| Formula | Case | Functional | Remark | Mean nearest-neighbour distance of carbon [angstrom] | Minimum nearest-neighbor bond length d_min of C [angstrom] | d_max(C–NN) [angstrom] | C off-center displacement [angstrom] | avg. NN bond length of the replaced host atom (undoped) [angstrom] |
|---|---|---|---|---|---|---|---|---|
| P4̅m2 InAlP₂ with C at 3.4×10²⁰ cm⁻³ on 1.56% of P sites | ordered alloy, periodic array of neutral dopants, at the undoped r2SCAN lattice, site symmetry mm2 | DFT-r2SCAN | not checked against measurements | 2.122 | 2.006 | 2.237 | 0.05 | 2.463 |